DFT results

crystal	symmetry	system	functional	remark	result
Tl2ThTe3	#11	(0 0 1) surface plane	r²SCAN+rVV10	-	surface energy σ 0.2 J/m²
LiRhSeS	#160	-	r²SCAN	-	average volume per atom 17 Å³ per atom
TaTe2Cl6	#2	-	HSE06	-	calculated smallest direct gap 1.26 eV
Be5Te4Se	#82	-	HSEsol	-	average volume per atom 21 Å³ per atom
TiNb2Si6	#21	-	r²SCAN	-	B_0 173 GPa
Pt5SnBi	#139	-	r²SCAN	-	D_calc 17.52 g/cm3; E_hull (compound itself excluded from the hull) 18 meV per atom; atomization energy per atom 5.14 eV/atom; Fermi-level density of states 0.47 per eV per atom
Cs2Mg2RhSb3O12	#2	-	r²SCAN	-	D_calc 5.08 g/cm3; E_hull (compound itself excluded from the hull) -10 meV per atom; atomization energy per atom 4.47 eV/atom
YbSc4O6	#63	(1 3 0) surface plane	PBEsol	-	E_vac − E_F 2.2 eV
B19 WIr	-	-	r²SCAN	-	formation enthalpy -0.3 eV/atom
V2WMo2O12	#14	-	HSE06	-	calculated bandgap energy 2.6 eV
Li3CaMgPN4	P21/m	(010) surface	r²SCAN	-	surface energy σ 1.1 J/m²
bismutohauchecornite (Bi2Ni9S8)	-	-	r²SCAN	-	average volume per atom 15 Å³ per atom
HgSiSe3	Pnma	-	r²SCAN	-	G 11 GPa; elastic modulus 26 GPa
La4Si2PO8Cl	#11	-	HSE06	-	calculated bandgap energy 3.2 eV
Na2Pd3Pt3GeSi3	#65	-	r²SCAN	-	D_calc 9.12 g/cm3; E_hull (compound itself excluded from the hull) -9 meV per atom; atomization energy per atom 4.77 eV/atom; Fermi-level density of states 0.26 per eV per atom
Sc2GaTe	#63	-	r²SCAN	-	G 43 GPa; elastic modulus 107 GPa
gallium tantalate	#60	-	r²SCAN	-	B_0 252 GPa
CaU2O2Cl10	#2	-	r²SCAN+rVV10	-	D_calc 3.80 g/cm3; E_hull (compound itself excluded from the hull) 49 meV per atom; atomization energy per atom 4.43 eV/atom
CuTcO4	#60	-	r²SCAN+U+rVV10	-	average volume per atom 11 Å³ per atom
VCrFeCo3	#156	-	r²SCAN	-	max. atomic moment 3.10 μB; magnetization 1.61 T; magnitude of the spin polarization at the Fermi level 66 %; magnetic energy difference ΔE = E_other − E_FM (lowest-energy other order) 72 meV per magnetic atom
CaMgSnSiP4	#7	(0 1 0) surface plane	r²SCAN	-	surface energy σ 0.6 J/m²
Hf5Si3B	#193	-	r²SCAN	-	average volume per atom 17 Å³ per atom
ScTa2AlB4	P63/mmc	(0001) surface	r²SCAN	-	surface energy σ 2.7 J/m²
Mo5N6	P63/mcm	-	r²SCAN	-	D_calc 8.16 g/cm3; atomization energy per atom 5.64 eV/atom
Ba2Mg4Pt2Cu7	#166	-	r²SCAN	-	formation enthalpy -0.3 eV/atom
Cs6SnO	#160	(10-14) surface plane	r²SCAN+rVV10	-	surface energy σ 0.2 J/m²
Mg3HgS4	#215	Cu interstitial defect	r²SCAN	may include the filling of a band	binding energy (BE) of one additional Cu atom -1.70 eV
cadmium cyanamide	#122	(1 1 0) surface plane	r²SCAN	-	surface energy σ 0.4 J/m²
YC7	#12	(0 0 1) surface plane	r²SCAN+D4	-	surface energy σ 0.2 J/m²
B2AsP	#65	-	HSE06	-	calculated smallest direct gap 1.87 eV
CaNi3O6	#182	-	r²SCAN+U	-	D_calc 4.45 g/cm3; E_hull (compound itself excluded from the hull) 22 meV per atom
Ta3Co2Ni4	#139	-	r²SCAN	-	calculated bandgap energy 0.0 eV